First-principles data

[transition-state theory on r2SCAN+rVV10 (no better than guessing on published processes)] bare Cu(111) versus amorphous Si3N4 with 4.3 NH2 and 4.3 NH per nm², initial uptake of tetrakis(tert-butoxo)hafnium after the inhibitor 3-hexyne (100 Pa; a full layer wherever it stays), precursor at 10 Pa (remark: this method missed its lab check on sticking probabilities; first steps on ideal surfaces, not a film's selectivity; one patch of a glass that a learned potential made; the slab has a lower form; this approach missed its lab check on selectivity; uptake on Cu(111) is rough): log10 of the uptake rate on Cu(111) over that on Si3N4 (250 °C) = -21.2, log10 of the uptake rate on Cu(111) over that on Si3N4 (350 °C) = -17.6